{"compound": "the aqueous oxidation of the Si-Si bond of Si(SiH3)F2-SiH3 (a cluster model of silicon) by H2O2 with HCl", "system": "3 further explicit waters, etchant at 1 mol/L, its parts already together, multistep oxidation", "method": "ωB97M-V/SMD//B3LYP-D4", "remark": "this method missed its lab check", "largest free energy barrier at 25 °C measured from the reactants or any preceding minimum [kJ/mol]": 77.0, "log₁₀(k_TST/s⁻¹) per bond (25 °C, [preassociated etchant] = 1 M)": -0.7}
{"compound": "a-SiCN:H with 39 at.% H (modeled as Si36N22C28H54)", "system": "reaction Si-N + H2S → Si-SH + H-N of one molecule with one Si-N bond, at one representative 1.73 Å Si–N bond, attacked Si coordinated by 2 N and 2 C, leaving N by 1 H and 2 Si at 121° and 123° to that bond", "method": "rev-vdW-DF2 on r2SCAN+rVV10 geometries", "remark": "not checked against measurements; the glass is a bond-switching model", "energy of the molecular precursor state relative to the gas-phase molecule plus the empty glass [eV]": -0.27}
{"compound": "WOF4", "space_group": "I4", "method": "rev-vdW-DF2", "remark": "has imaginary modes", "ω_max (no LO–TO splitting) [cm⁻¹]": 1051, "zero-point energy [eV/atom]": 0.062, "S_vib at 298 K per mole of formula units [J/(mol K)]": 154.9}
{"compound": "CNH* → CN* + H* on the Si-terminated Mo5Si3(110) surface", "method": "harmonic transition-state theory on r2SCAN+rVV10//rev-vdW-DF2", "remark": "the same calculation in rev-vdW-DF2 missed its lab check on barriers", "log10(k1/s⁻¹), forward step, T = 200 °C": 6.4, "log10(k1/s⁻¹), forward step, T = 300 °C": 7.5, "log10(k1/s⁻¹), forward step, T = 400 °C": 8.4, "log10 of the reverse reaction rate per site in s⁻¹ at unit coverages and 300 °C": 2.7}
{"compound": "bare W(110)", "system": "Mo(C6H6)2 adsorbed on a full inhibitor layer of (dimethylamino)trimethylsilane (bound by SiMe3(NMe2) → SiC5H14N* + ½ H2; 2.0 per nm²), less one molecule per cell,, 1.48 nm² cell", "method": "transition-state theory on optB88-vdW//r2SCAN+rVV10", "remark": "not checked against measurements; a structure isn't fully relaxed; with estimated vibrations", "Arrhenius E_des for intact molecular desorption at 250 °C [eV]": 3.04, "150 °C rate constant for desorption as the intact molecule, as log10(k/s⁻¹)": -18.6, "250 °C rate constant for desorption as the intact molecule, as log10(k/s⁻¹)": -11.7, "350 °C rate constant for desorption as the intact molecule, as log10(k/s⁻¹)": -7.0}
{"compound": "indium phosphide (InP)", "system": "P-site H, charge state +2, off-center H, free-carrier scattering neglected, defect concentration 1×10²⁰ cm⁻³", "method": "HSE06 (partly with r2SCAN force constants) + T-matrix and Boltzmann transport", "remark": "the same calculation in r2SCAN missed its lab check on dopants that give free carriers; the defect's scattering is probably a little low", "phonon thermal conductivity at 300 K with mean free paths limited to 20 nm by boundary scattering [W/(m·K)]": 3.27, "phonon thermal conductivity at 300 K with mean free paths limited to 100 nm by boundary scattering [W/(m·K)]": 5.73, "phonon thermal conductivity at 300 K with mean free paths limited to 1000 nm by boundary scattering [W/(m·K)]": 8.90}
{"compound": "β-Si3N4(0001) with 6.0 OH and 6.0 NH per nm²", "system": "reaction O-[C4H12NSi]* + Ru(EtCp)2 → O-Ru(EtCp)* + [C4H12NSi]EtCp (Ru(EtCp)2 = bis(ethylcyclopentadienyl)ruthenium) at a full inhibitor layer of bis(dimethylamino)dimethylsilane (bound by SiMe2(NMe2)2 + H* → SiC4H12N* + C2H7N; 2.0 per nm²), 1.50 nm² cell, gas at 10 Pa", "method": "transition-state theory on r2SCAN+rVV10", "remark": "not checked against measurements; from a constrained structure, not a true saddle; the final products' energy is unknown; the slab has a lower form; with estimated vibrations", "log10 of the net turnover frequency in s⁻¹ at 150 °C, neglecting competing reactions": -94.8, "log10 of the net turnover frequency in s⁻¹ at 250 °C, neglecting competing reactions": -76.9, "log10 of the net turnover frequency in s⁻¹ at 350 °C, neglecting competing reactions": -64.8}
{"compound": "H-covered Si(001)-2×1, strained by −1.5% in its plane", "system": "neutral C atom on Si's site, 2.29 nm² cell", "method": "r2SCAN+rVV10", "remark": "this method missed its lab check", "segregation energy from the ninth to the top atomic layer, negative if favourable [eV]": -0.85, "E(layer 2) − E(layer 9) [eV]": -0.53, "segregation energy from layer 9 to layer 3 (between dimer rows), negative if favorable [eV]": 0.38, "segregation energy from the ninth to the third atomic layer (under a dimer row), negative if favourable [eV]": -0.58, "segregation energy from layer 9 to layer 4 (between dimer rows), negative if favorable [eV]": 0.26, "segregation energy from layer 9 to layer 4 (beneath a dimer row), negative if favorable [eV]": -0.43}
{"compound": "Si0.5Ge0.5(100)-(2×1), with one Cl on each dimer atom", "system": "reaction BCl3 → BCl2* + Cl* (with further changes of bonds, opening one of the surface's Si-Ge bonds), 1.22 nm² cell, gas at 10 Pa", "method": "transition-state theory on r2SCAN+rVV10", "remark": "this method missed its lab check on sticking probabilities; one random arrangement of the alloy; other bonds change too; the product can fall back, so it assumes a further step that takes 1 s", "log10 of the net turnover frequency in s⁻¹ at 150 °C, neglecting competing reactions": -24.6, "log10 of the net turnover frequency in s⁻¹ at 250 °C, neglecting competing reactions": -22.5, "log10 of the net turnover frequency in s⁻¹ at 350 °C, neglecting competing reactions": -20.9, "log10 of the net turnover frequency in s⁻¹ at 450 °C, neglecting competing reactions": -19.8}
{"compound": "IrCl3/Ir(111)", "method": "detailed balance with unit sticking on r2SCAN+rVV10//rev-vdW-DF2", "remark": "the same calculation in rev-vdW-DF2 missed its lab check on binding energies", "common logarithm of the desorption rate coefficient k_des in s⁻¹ at 200 °C": -33.7, "common logarithm of the desorption rate coefficient k_des in s⁻¹ at 300 °C": -24.6, "common logarithm of the desorption rate coefficient k_des in s⁻¹ at 400 °C": -18.3}
{"compound": "conversion of cyclo[C(CH2CH3)(SiCl3)CHCHCHCH](ads) to EtCp(ads) and SiCl3(ads) on δ-Ni2Si(100) terminated by nickel (cell setting b < a < c)", "method": "RPBE//rev-vdW-DF2", "remark": "only an estimate, as no saddle converged", "Ea from the adsorbed reactant [eV]": 1.22, "TS energy vs. gas-phase reactant [eV]": 0.83}
{"compound": "monoclinic ZrO2", "system": "Zr-site Mo, net magnetization 1 μB (q = +1), 2 μB (q = 0)", "method": "hybrid DFT (HSE06)", "remark": "such values missed their lab check", "E(q = +1, Req of q = 0) − E(q = +1, Req of q = +1) [eV]": 0.99, "dimensionless Huang–Rhys coupling constant S for the defect relaxing in charge state +1 from its charge 0 geometry": 18, "ħω_eff, charge state q = +1, along the +1/0 configuration coordinate [meV]": 47, "E(q = 0, Req of q = +1) − E(q = 0, Req of q = 0) [eV]": 1.06, "dimensionless Huang–Rhys coupling constant S for the defect relaxing in charge state 0 from its charge +1 geometry": 21, "ħω_eff, charge state q = 0, along the +1/0 configuration coordinate [meV]": 45}
{"compound": "gas-phase dissociative ionization e⁻ + AlH2Ph → AlH2⁺ + Ph + 2 e⁻", "method": "r2SCAN-D4//ωB97X-D3(BJ)", "remark": "not checked against measurements", "reaction threshold energy from thermochemistry at 0 K [eV]": 10.94}
{"compound": "amorphous In-Ga-Zn oxide (In:Ga:Zn = 3:2:1)", "system": "O atom (bonded to 3 In and 1 Zn; 3.68 Å from the defect) at interstitial H (charge +1; as a hydroxyl; nearest metals Zn at 2.4 Å, Ga at 2.5 Å, In at 2.6 Å, In at 2.9 Å and Ga at 3.0 Å)", "method": "HSE06 on r2SCAN geometries", "remark": "such values missed their lab check; a learned potential made the glass", "¹⁷O quadrupole coupling C_Q (eQV_zz/h) [MHz]": 2.60}
{"compound": "4H-SiC (P63mc) doped with 7.6×10²⁰ cm⁻³ Bi (1.56% of the Si sublattice)", "system": "periodic array of neutral dopants, site beside 4 C (quasi-cubic), at the undoped r2SCAN lattice, a competing form, moved to the site beside 4 C (hexagonal), site symmetry 3m", "method": "DFT (r2SCAN)", "remark": "not checked against measurements", "energy above the most stable configuration (3m site symmetry) [eV]": 0.12, "average first-shell distance around bismuth [Å]": 2.150, "length of the shortest bond to bismuth [Å]": 2.148, "largest first-shell Bi–neighbor separation [Å]": 2.154, "Bi off-centering distance [Å]": 0.01}
{"compound": "O vacancy close to the Si(001)/Si4O5N2 interface", "system": "4.7 Å into the amorphous Si4O5N2 from interface 1, total charge 0, reaction: among the atoms of Si-Si + a free H atom, a step that forms Si-H", "method": "HISS", "remark": "one path at one site in one model; the start was held apart, and is no minimum; not checked against measurements", "energy difference between final and initial states, E_f − Ei [eV]": -3.39}
{"compound": "Al/F co-substituted rutile TiO2 (2 Ti-site Al and 2 O-site F per 8 f.u.)", "system": "most stable configuration found, fully relaxed cell, monoclinic Cm, parent rutile axes with a ≤ b, monodomain, constant strain, T = 0 K", "method": "DFT-PBEsol", "remark": "the same calculation in r2SCAN+rVV10 missed its lab check; undoped rutile TiO2 comes out much too soft", "lowest principal static dielectric constant": 37.7, "second-largest principal static dielectric constant": 51.8, "static dielectric constant κ along the highest-permittivity principal axis": 78.8}
{"compound": "monoclinic HfO2", "space_group": "P21/c", "system": "migration of the Sn interstitial, path: the lowest for long-range travel within one plane, charge +4", "method": "DFT (r2SCAN)", "remark": "a rival form or path lies close; not checked against measurements", "diffusion barrier at -1.5% volume change under isotropic (hydrostatic) strain [eV]": 2.602, "diffusion barrier at +1.5% volume change under isotropic (hydrostatic) strain [eV]": 2.275, "hopping barrier for (001) biaxial strain of -2% [eV]": 2.638, "hopping barrier for (001) biaxial strain of +2% [eV]": 2.192, "hopping barrier at ε = -1% under uniaxial stress σ ∥ [100] [eV]": 2.537, "hopping barrier at ε = +1% under uniaxial stress σ ∥ [100] [eV]": 2.351}
{"compound": "gas-phase reaction Ru(C2H5)Cp(CO)2 + SiF(OSiH3)3 → RuCpF(CO)2 + Si(OSiH3)3(CH2CH3)", "system": "second reactant: a molecular model of a fluoride; surface modeled: silica", "method": "PW6B95-D3(BJ)//ωB97X-D3(BJ)", "remark": "not checked against measurements; part of the path wasn't followed, so the barrier may be higher", "activation enthalpy at 298 K relative to the separated reactants on the singlet surface [kJ/mol]": 184.7}
{"compound": "clean GaAs(001) β2(2×4)", "system": "reaction In(CH3)3(g) → In(CH3)2* + CH3* (dissociative adsorption) at the two atoms of one dimer (bare As and bare As), top-layer dimer, 2.55 nm² cell", "method": "transition-state theory on RPBE//r2SCAN+rVV10", "remark": "r2SCAN+rVV10 missed its lab check on barriers", "base-10 logarithm of the per-site rate (s⁻¹, per free site) of barrier crossing from the gas at 1 Torr and 400 °C": -10.6, "base-10 logarithm of the per-site rate (s⁻¹, per free site) of barrier crossing from the gas at 1 Torr and 550 °C": -8.5, "base-10 logarithm of the per-site rate (s⁻¹, per free site) of barrier crossing from the gas at 1 Torr and 700 °C": -7.0}
{"compound": "gas-phase reaction BFCl2 → BCl2 + F", "method": "ωB97M-V//PBE0-D3(BJ)", "remark": "not checked against measurements", "enthalpy of bond dissociation at 298 K [kJ/mol]": 695.8, "Gibbs free energy of reaction at 298 K and 1 bar [kJ/mol]": 654, "Gibbs free energy of reaction at 500 K and 1 bar [kJ/mol]": 625, "Gibbs free energy of reaction at 700 K and 1 bar [kJ/mol]": 595}
{"compound": "uncovered (111) face of copper", "system": "S atom (in O2S; bonded to 2 O) of reacted SO2Cl2 (split into O2S (on Cu) and 2 × Cl (on Cu)), coverage 1.14 × 10¹⁴ cm⁻²", "method": "RPBE ΔSCF on r2SCAN+rVV10 geometries", "remark": "not checked against measurements; other products may be lower", "S 2p3/2 XPS chemical shift vs. S bonded to 2 O and 2 Cl in SO2Cl2 vapor with the adsorbate-free surface's work function added [eV]": -7.24}
{"compound": "180° domain wall on the (010) plane of Pca2_1 Zr0.929Si0.071O2", "system": "tetragonal distortion pattern reversed across the wall, polar layers aligned, Pbca-like at the wall, single random configuration of 168 sites", "method": "PBEsol on r2SCAN+rVV10 geometries", "remark": "not checked against measurements", "domain-wall energy [mJ/m²]": 27}
{"compound": "Ru", "space_group": "P63/mmc", "system": "freestanding NW (wire axis ∥ [10-10], D = 1.15 nm), periodic cell containing 36 atoms", "method": "PBEsol on rescaled r2SCAN geometries", "remark": "not checked against measurements", "excess energy with respect to bulk at 0 K [eV/atom]": 1.074, "excess energy normalized by the nominal surface area at 0 K [J/m^2]": 3.69}